Calculated properties

1. beta-silicon nitride, neutral V_Si defect, supercell of 28 atoms: PBEsol (remark: doubtful: the moment doesn't fit the electron count, so bands are partly filled on this k-mesh) net spin magnetisation per cell 3.788 μB, maximum local spin moment 0.648 μB
2. ScInAl2O6 (R3), Ti substituting for Al (site 1 of 2), 1 in 8: PBE (remark: doubtful) net spin magnetisation per cell 0.926 μB
3. ordered Ge0.5Si2.5N4 (I-4, No. 82), neutral V_Si defect (site 2 of 2), supercell of 56 atoms: r²SCAN net spin magnetisation per cell 4 μB, maximum local spin moment 0.452 μB
4. ordered Sn1.5Ge1.5N4 (R3, No. 146), C_N defect (next to 3 Sn), on 1 of 16 sublattice sites: PBEsol net spin magnetisation per cell 1 μB, maximum local spin moment 0.356 μB
5. matteuccite (NaH3SO5), N_O defect (site 5 of 5), 5% N-doped: PW91 net spin magnetisation per cell 1.001 μB, maximum local spin moment 0.621 μB
6. MgCdZnO3 (Cm, No. 8), Fe_Zn defect, on 1 of 6 sublattice sites: PBEsol (remark: doubtful: the moment doesn't fit the electron count, so bands are partly filled on this k-mesh) net spin magnetisation per cell 4.801 μB, maximum local spin moment 3.776 μB
7. SbAsO4, N_O defect (site 3 of 3) in a sheet, on 1 of 16 sublattice sites: r²SCAN net spin magnetisation per cell 1 μB, maximum local spin moment 0.605 μB
8. ordered SnS1.5Se0.5 (P1, No. 1), Nb_Sn defect (site 3 of 4), on 1 of 8 sublattice sites: PBE0 (remark: doubtful) net spin magnetisation per cell 0.000 μB, maximum local spin moment 0.000 μB
9. manganese phosphorus trisulfide (C2/m, No. 12), Cd_Mn defect, on 1 of 6 sublattice sites: LDA net spin magnetisation per cell 5 μB, maximum local spin moment 4.310 μB
10. KHgAs (P63/mmc, No. 194), neutral V_As defect, supercell of 24 atoms: PBEsol (remark: doubtful) net spin magnetisation per cell 0.336 μB, maximum local spin moment 0.019 μB
11. TiNbCo4 (F-43m, No. 216), neutral Ti_Nb defect, supercell of 24 atoms: PBEsol (remark: doubtful) net spin magnetisation per cell 6.025 μB
12. KBa4Sb3O (I4/mcm, No. 140), neutral Ba_i defect, supercell of 36 atoms: r²SCAN net spin magnetisation per cell 2 μB, maximum local spin moment 0.095 μB
13. magnesium sulfide (P63mc, No. 186), Ag_Mg defect (site 1 of 2), on 1 of 16 sublattice sites: PBEsol (remark: doubtful: the moment doesn't fit the electron count, so bands are partly filled on this k-mesh) net spin magnetisation per cell 0.838 μB, maximum local spin moment 0.175 μB
14. W2SSe2Te (P3m1, No. 156), Br_Se defect (site 3 of 4), 25% Br-doped: vdW-DF-C09 (remark: doubtful) net spin magnetisation per cell 0.293 μB, maximum local spin moment 0.208 μB
15. PbFCl (P63/mmc), O substituting for F, 25% O: LDA (remark: doubtful) net spin magnetisation per cell 0.031 μB, maximum local spin moment 0.018 μB
16. corundum (alumina), Sn_Al defect, on 1 of 16 sublattice sites: PBE net spin magnetisation per cell 0.998 μB, maximum local spin moment 0.358 μB